Calculations on Cr2ZnN (space group P63/mmc) with LAK (remark: doubtful: it includes the strain energy of another functional's geometry) yield an enthalpy of formation of 0.15 eV per atom.
With DFT-PBEsol, we obtain for FeCo<sub>3</sub>Ni<sub>3</sub> (space group No. 8) an enthalpy of formation of 0.00 eV per atom.
Calculations on Sc2MnCuSi4 (space group Amm2) with PET-OMat-S (machine-learned potential) yield an enthalpy of formation of -0.45 eV per atom.
With AM05, we obtain for Pd5ZnBi (space group P4/mmm) (remark: doubtful: it includes the strain energy of another functional's geometry) an enthalpy of formation of -0.28 eV per atom.